First-principles data

crystal	case	functional	remark	E_vac − E_CBM [eV]
In2GaAlSe6	2D sheet, under an in-plane biaxial strain of +6%	revPBE+D3(BJ)	-	4.67
SnSe	2D sheet, under an in-plane biaxial strain of +2.25%	DFT (PBE)	-	3.51
HfSSe	sheet	DFT (PBE)	-	4.99
Bi5SbSeTe8	2D sheet, under an in-plane biaxial strain of +2%	r2SCAN meta-GGA	-	4.78
ZrSnO4	2D sheet	DFT (PBE)	-	5.32
Zr2P2ClBr	2D sheet, under an in-plane biaxial strain of +2%	r2SCAN meta-GGA	doubtful	3.93
WSe2	2D sheet, using the WS2 cell parameters	r2SCAN meta-GGA	-	3.55
SnO	2D sheet	HSE06@PBE	-	2.61
MoSSe	2D sheet, under an in-plane biaxial strain of +1%	DFT (PBE)	doubtful	4.63
In2GaAl3S9	2D sheet, using the In2GaSb3S9 cell parameters	DFT (PBEsol)	doubtful	4.83
Ge2S3Se	2D sheet	DFT (PBEsol)	doubtful	5.68
Bi2Te2Se	sheet	DFT (PBE)	doubtful	4.39